Computed values

Crystal; Case; Functional; Largest O-Ti-O angle [degrees]
gaseous TiCl(OH)3⁺; doublet, cation of: chlorotrihydroxotitanium; ωB97X-D3(BJ); 117